| crystal | symmetry | system | method | remark | surface energy [J/m2] |
|---|---|---|---|---|---|
| HfIrGa5 | P4/mmm | (112) surface | r²SCAN | - | 0.9 |
| SrCaSiO4 | Pnma | (101) surface | r²SCAN | - | 1.2 |
| tungsten rhenium gallium carbide W<sub>3</sub>ReGa<sub>2</sub>C | Fd-3m | (311)-oriented surface | PBEsol | - | 2.2 |
| CaCu5-type Ni<sub>5</sub>La | - | (10-10)-oriented surface | r²SCAN | - | 1.8 |
| titanium carbide Ti<sub>7</sub>C<sub>6</sub> | P-1 | (11-4)-oriented surface | r²SCAN | - | 2.0 |
| tantalum molybdenum nitride TaMo<sub>5</sub>N<sub>9</sub> | Cm | (001)-oriented surface | r²SCAN | - | 2.4 |
| silver aluminum tin selenide AgAlSnSe<sub>4</sub> | Imma | (211)-oriented surface, terminated at a different atomic plane | r²SCAN | may be polar | 0.4 |
| hafnium tantalum silicide HfTaSi | Pnma | (001)-oriented surface | r²SCAN | - | 2.5 |
| Fe12Sb2O21 | P2/c | (100) surface | r²SCAN+U | - | 0.1 |
| ReTl<sub>7</sub>P<sub>8</sub>O<sub>16</sub>F<sub>16</sub> | C2/m | (010)-oriented surface | r²SCAN+rVV10 | perhaps lowered by a distortion | 0.3 |
| B33 AlZr | - | (112)-oriented surface | r²SCAN | - | 1.9 |
| molybdenum gallium carbide Mo<sub>2</sub>Ga<sub>2</sub>C | P6<sub>3</sub>/mmc | (0001)-oriented surface | r²SCAN | - | 1.9 |
| nickel aluminum silicide Ni<sub>2</sub>AlSi<sub>3</sub> | Pn-3m | (110)-oriented surface, NSP calculation | r²SCAN | - | 1.6 |
| cadmium beryllium sulfide CdBe<sub>3</sub>S<sub>4</sub> | P2<sub>1</sub> | (401)-oriented surface | r²SCAN+rVV10 | - | 0.7 |
| Mg2Ir5BeB2 | P4/mbm | (310) surface | r²SCAN | - | 2.3 |
| calcium niobium oxide Ca<sub>4</sub>Nb<sub>2</sub>O<sub>9</sub> | P2<sub>1</sub>/c | (110)-oriented surface | r²SCAN | - | 1.1 |
| CNS2F5 | P-1 | (100) surface | r²SCAN+rVV10 | - | 0.1 |
| BaSi4O9 | P-6c2 | (10-11) surface | r²SCAN | perhaps lowered by a distortion | 1.6 |
| Ni2Zn3Si | Fd-3m | (311) surface, no spin | r²SCAN | - | 1.6 |
| CuSb | P63/mmc | (10-10) surface | PBEsol | - | 0.6 |
| Al<sub>2</sub>TeSe<sub>2</sub> | Cc | (201)-oriented surface | r²SCAN+rVV10 | - | 0.5 |
| KAu3Ga4 | P4/mmm | (001) surface, another cut | r²SCAN | - | 0.6 |
| Ba23Pb(BO3)8P8 | P3m1 | (10-12) surface | r²SCAN | may be polar | 0.7 |
| bismuth copper chloride BiCuCl<sub>4</sub> | P2<sub>1</sub>/c | (111)-oriented surface | r²SCAN | - | 0.1 |
| beryllium cobalt aluminum oxide Be<sub>2</sub>Co<sub>4</sub>Al<sub>2</sub>O<sub>11</sub> | C2/c | (001)-oriented surface, NSP calculation | PBEsol | - | 1.6 |
| sodium dysprosium titanium oxide NaDyTi<sub>2</sub>O<sub>6</sub> | Pmn2<sub>1</sub> | (100)-oriented surface | r²SCAN | - | 1.3 |
| calcium scandium oxide Ca<sub>9</sub>Sc<sub>2</sub>O<sub>12</sub> | C2/m | (20-1)-oriented surface | r²SCAN | may be polar | 1.3 |
| Ca<sub>23</sub>HgSb<sub>8</sub>B<sub>8</sub>O<sub>24</sub> | P-6m2 | (0001)-oriented surface | r²SCAN | may be polar | 0.9 |
| magnesium scandium indium sulfide Mg<sub>4</sub>Sc<sub>5</sub>In<sub>3</sub>S<sub>16</sub> | P1 | (1-10)-oriented surface | r²SCAN+rVV10 | - | 0.8 |
| BAs | P6<sub>3</sub>mc | (10-10)-oriented surface | r²SCAN+rVV10 | - | 1.8 |
| AlGaAgKO<sub>4</sub> | Pc | (010)-oriented surface | r²SCAN | - | 1.0 |
| K2Ni2Si2O7 | P63/mcm | (10-12) surface | r²SCAN+U | - | 0.8 |